Fr4NaCl5 (R-3m) | r²SCAN+rVV10 | electrons per atom (filled shells, Cl 3p) 5.8 | band centre from the valence band top (filled shells, Cl 3p) -0.54 eV
I12 Li1 Mn5 (No. 12) | r²SCAN+U+rVV10 | electrons per atom (filled shells, Mn 3d) 5.2 | band centre from the Fermi level (filled shells, Mn 3d) -3.96 eV | electrons per atom (filled shells, I 5p) 5.5 | band centre from the Fermi level (filled shells, I 5p) -1.95 eV
Mg2Cu2Si (C2/c) | r2SCAN | electrons per atom (filled shells, Cu 3d) 9.8 | band centre from the Fermi level (filled shells, Cu 3d) -3.83 eV | electrons per atom (filled shells, Si 3p) 4.0 | band centre from the Fermi level (filled shells, Si 3p) -3.71 eV
Ac2FeSnO6 (P21/c) | r²SCAN+U | electrons per atom (filled shells, Sn 5s) 0.6 | band centre from the valence band top (filled shells, Sn 5s) -7.96 eV | electrons per atom (filled shells, Sn 5p) 0.8 | band centre from the valence band top (filled shells, Sn 5p) -5.36 eV | electrons per atom (filled shells, O 2p) 4.9 | band centre from the valence band top (filled shells, O 2p) -3.59 eV
MnV2Se4 (C2/m) | r2SCAN | electrons per atom (filled shells, Mn 3d) 5.3 | band centre from the valence band top (filled shells, Mn 3d) -3.20 eV | electrons per atom (filled shells, V 3d) 3.7 | band centre from the valence band top (filled shells, V 3d) -1.76 eV | electrons per atom (filled shells, Se 4p) 4.7 | band centre from the valence band top (filled shells, Se 4p) -3.23 eV
Cu1 Mn1 Ti2 (No. 123) | r2SCAN | electrons per atom (filled shells, Ti 3d) 3.0 | band centre from the Fermi level (filled shells, Ti 3d) -1.64 eV | electrons per atom (filled shells, Mn 3d) 5.8 | band centre from the Fermi level (filled shells, Mn 3d) -2.00 eV | electrons per atom (filled shells, Cu 3d) 9.6 | band centre from the Fermi level (filled shells, Cu 3d) -3.56 eV
Ba1 Cu2 Ge1 Se4 (No. 23) | r²SCAN+rVV10 | electrons per atom (filled shells, Ge 4p) 2.3 | electrons per atom (filled shells, Se 4p) 4.8 | band centre from the valence band top (filled shells, Se 4p) -3.56 eV
Al9 Cu4 Sc11 (No. 65) | r2SCAN | electrons per atom (filled shells, Sc 3d) 1.9 | band centre from the Fermi level (filled shells, Sc 3d) -1.82 eV | electrons per atom (filled shells, Cu 3d) 9.6 | band centre from the Fermi level (filled shells, Cu 3d) -3.80 eV | electrons per atom (filled shells, Al 3p) 2.5 | band centre from the Fermi level (filled shells, Al 3p) -2.52 eV